[ωB97X-D3(BJ)] gaseous RuO3(OSi(CH3)(OSiH3)2)(OH) (remark: a species has a lower, rearranged form): molecular dipole moment = 1.15 D
[r²SCAN] Ta [Im-3m], H trapped at a vacancy, H next to 5 Ta (remark: rough, from a coarse k-mesh): defect relaxation volume = -6.5 Å3
[HSE06-D3(BJ)//r2SCAN+rVV10] amorphous SiO₂ with 4.1 OH/nm², HfCl4 adsorbed on a full inhibitor layer of methanesulfonic acid (bound by MeSO3H + OH* → CH3SO3* + H2O; 3.4 per nm²), less one molecule per cell,, 1.45 nm² surface unit cell (remark: not checked against measurements; one patch of a glass that a learned potential made; the slab has a lower form): molecular E_ads, negative for exothermic adsorption = -1.26 eV
[r2SCAN+rVV10] wurtzite-type AlN with indium substituted on 41.7% of the cation sites, zero stress, single Al₂₈In₂₀N₄₈ SQS, monodomain state (remark: this method missed its lab check): piezoelectric modulus d33 = 5.8 pm/V, piezoelectric modulus d31 = -2.8 pm/V, piezoelectric modulus d15 = -4.9 pm/V, piezoelectric strain coefficient d33,f of a laterally clamped film, along c = 4.03 pm/V
[rev-vdW-DF2//r2SCAN+rVV10] clean silicon (001) surface with a 2×1 reconstruction, reaction SiH3Cl(g) → SiH2Cl* + H* (dissociative adsorption) at the two atoms of one dimer (bare Si and bare Si), surface cell area 2.36 nm² (remark: r2SCAN+rVV10 missed its lab check on barriers): Ea (relative to the adsorbed state) = 0.16 eV, ΔETS with reactants at infinite separation as reference = -0.27 eV, reverse barrier = 1.87 eV
[HSE06 on r2SCAN+rVV10 geometries] antipolar orthorhombic Hf₀.₅Zr₀.₅O₂ (space group Pbca) with substitutional vanadium at 12.5% of cation sites and charge-compensating vacancies at 3.12% of cation sites, zero external stress, random alloy modelled by one Zr₁₄Hf₁₃V₄O₆₄ SQS (remark: not checked against measurements): computed bandgap (counting any defect levels) = 3.1 eV
[harmonic transition-state theory on rev-vdW-DF2] the reaction AlH2F* → AlH2* + F* on Al/Ir-terminated IrAl(110) (remark: this method missed its lab check on barriers; the saddle has no imaginary mode on a rigid slab): log10 of the reaction probability per incident gas molecule at 300 °C = 0.0
[PBEsol ΔSCF on r2SCAN+rVV10 geometries] clean Co(0001), O atom (bonded to 3 Co of the surface; one of 3 alike) of reacted O3 (split into 3 × O (on Co)), adsorption density 1.19 nm⁻² (remark: other products may be lower): binding energy of the O 1s photoemission line (zero at the Fermi level, calibrated using one measured line) = 529.73 eV